* amorphous gallium-zinc oxide (2:1 Ga:Zn), O atom (bonded to 3 Ga; 3.32 Å from the defect) at an O vacancy (charge +2; the missing O was bonded to 2 Ga and 2 Zn; nearest metals Ga at 2.2 Å, Zn at 2.4 Å, Ga at 2.4 Å, Zn at 2.7 Å and Zn at 2.8 Å): DFT-r2SCAN (remark: such values missed their lab check; a learned potential made the glass) quadrupole coupling C_Q of ¹⁷O 5.36 MHz, field-gradient asymmetry η 0.42
* amorphous indium-gallium oxide (2:1 In:Ga), O atom (bonded to 2 In and 1 Ga; 3.52 Å from the defect) at interstitial H (charge -1; as H on metal; nearest metals Ga at 1.8 Å, In at 1.9 Å, Ga at 2.5 Å, Ga at 2.9 Å and Ga at 3.1 Å): LAK on r2SCAN geometries (remark: such values missed their lab check; a learned potential made the glass; usually not the lowest form at this charge) quadrupole coupling C_Q of ¹⁷O 4.78 MHz
* α-Ga2O3 (R-3c) with Zr on 3.12% of the Ga sites (1.3×10²¹ cm⁻³), periodic array of neutral dopants, at the undoped r2SCAN lattice, no spin-orbit coupling: DFT-r2SCAN (remark: the same calculation in HSE06 missed its lab check) computed change in the band gap (undoped host with as many electrons in jellium) -0.018 eV, optical effective mass (undoped host with as many electrons in jellium) 0.437 m_e, unscreened plasma energy (undoped host with as many electrons in jellium) 2.02 eV
* SrTiO<sub>3</sub> glass, reaction Ti-O + HF → Ti-F + H-O of one molecule with one Ti-O bond, local environment of one typical 1.8 Å bond: 4 O around the attacked Ti, 1 Ti and 3 Sr around the departing O, with angles of 109°, 114° and 124° to the bond at the latter: PBE0-D3(BJ) on r2SCAN+rVV10 geometries (remark: the same calculation in r2SCAN+rVV10 missed its lab check on reaction energies; a learned potential made the glass; other bonds change too; the search is unsure in glasses with a metal; the molecule falls apart with no barrier; the attacked bond doesn't fully break) reaction energy (from the free gas and the empty glass, negative if favourable) -0.86 eV
* α-cristobalite SiO<sub>2</sub>(101) slab bearing 4.9 single silanols (≡Si-OH) per square nanometer of surface, band of the Hf-O stretch of O bonded to Hf and Ti (mixed with the Hf-O stretch of OH bonded to Hf; one mode per cell) at the reacting site after the step Hf-O-H* + Ti(OMe)4 → Hf-O-Ti(OMe)3* + MeOH (earlier: HfCl4 binds at O-H and loses Cl as HCl, then H2O replaces the grafted group's Cl with OH, releasing HCl (three times)), computational cell 1.6 nm² in area: r2SCAN+rVV10 (remark: not checked against measurements; the product may have lower forms; less sure, as it couples to atoms that were held) infrared intensity (per cell, field normal to the surface) 22 km/mol
* Ge in No. 227, carbon interstitial at the 30° Shockley partial, Burgers vector 1/6⟨112⟩, line along ⟨110⟩, glide plane (111), core structure: glide set, with its core atoms paired along the line, one defect per 16.1 Å of line: DFT-r2SCAN (remark: this method missed its lab check in Si) binding energy to the dislocation (positive if they attract, Fermi level 0.09 eV above the valence band) 1.57 eV, binding energy to the dislocation (positive if they attract, Fermi level 0.23 eV above the valence band) 1.79 eV
* rearranged form of amorphous Al2O3 with F, then modified (O replaced by 2 F: 5.4 per nm²), recoil ejection of AlF from the surface, kick along the outward normal to the group AlF as a whole with ligands that it shared with its neighbours, which has 1 Al-O, 3 Al-F and 1 F-Al bonds to the surface and whose Al lies 2.14 Å below the highest atom, 1.11 nm² cell at 0 K, one trajectory after a recoil of 13.33 eV, the departing fragment being the kicked atoms with any ligands that hung on them, less any that have broken away: r2SCAN molecular dynamics (remark: a learned potential made the glass) kinetic energy of the departing fragment along the normal (at 91.34 fs) 1.29 eV, kinetic energy of the departing fragment along the normal (at 117.52 fs) 0.50 eV, kinetic energy of the departing fragment along the normal (at 278.93 fs) 0.69 eV
* WSe<sub>2</sub>, Se PKA, 2H, bonded to 3 W, 150 atoms at 0 K, r2SCAN+rVV10 lattice, kick [-0.11 -0.89 1 -0.55], 104° off bond, 1.2 Å impact parameter with the Se atom 4.9 Å ahead: r2SCAN molecular dynamics (remark: not checked against measurements) energy stored in the relaxed damage (after a recoil of 11.9 eV) 6.83 eV
* V_O defect in the interface region of HfSiO<sub>4</sub> on Si(001), 0.4 Å into the amorphous HfSiO4 from interface 1, the upper (001) face of Si against HfSiO4, total charge +2, reaction: H in the O vacancy + H on a nearby anion → the vacancy + H2: HISS (remark: one path at one site in one model; the reactants have a lower arrangement; not checked against measurements) forward barrier 1.08 eV, reaction energy (final less initial state) 0.39 eV
* an O vacancy near the interface of orthorhombic Hf0.5Zr0.5O2(100) on amorphous Al2O3, 1.9 Å into the amorphous Al2O3 from interface 2, at a site bonded to 3 Al: DFT-r2SCAN (remark: one site in one model; a metastable level in HSE06; not converged with the cell's size; a lower structure may be missing; the same calculation in HSE06 missed its lab check) transition level above valence band of orthorhombic Hf0.5Zr0.5O2 (+2/+1) 3.73 eV
* Ta(CH<sub>3</sub>)<sub>3</sub>Cl<sub>2</sub>* → Ta(CH<sub>3</sub>)<sub>3</sub>Cl* + Cl* step on Si-terminated TaSi<sub>2</sub>(10-12) at a CH<sub>3</sub> precoverage of 6.5 nm⁻², slab area 1.53 × 10⁻¹⁴ cm² per cell: rev-vdW-DF2 (remark: the saddle has no imaginary mode on a rigid slab; the surface itself rearranges; the layer rearranges into a higher form than its reference, and a lower one may exist) Ta-Cl distance in the transition state (breaking bond) 3.50 Å, net Bader charge on the adsorbate in the transition state -1.45 e, zero-point correction to the forward barrier 0.09 eV
* MoSi2 in I4/mmm, P migration by the interstitial mechanism, on the way P takes a site of Si and pushes that atom out: RPBE on rescaled r2SCAN geometries (remark: not checked against measurements) migration barrier for diffusion along [001] (without zero-point energy) 1.25 eV, migration barrier for diffusion along [001] (with zero-point energy from r2SCAN) 1.23 eV